SiGe (space group Pmma), +1.2% biaxial strain in the (100) plane
functional: Tersoff (force field)
elastic strain energy: 3.476 meV atom⁻¹
average in-plane stress (tensile positive): 2.140 GPa

molybdenum diselenide, nanosheet
functional: SCAN
IP: 5.55 eV

CuAlSSe (space group R3m), -0.75% biaxial strain in the (11-20) plane
functional: DFT-PBE
relative change in the (11-20) interplanar spacing: 0.424 %

anatase titanium dioxide, +0.75% biaxial strain in the (001) plane
functional: CHGNet 0.3.0 (machine-learned potential)
elastic strain energy: 0.931 meV atom⁻¹
average in-plane stress (tensile positive): 1.723 GPa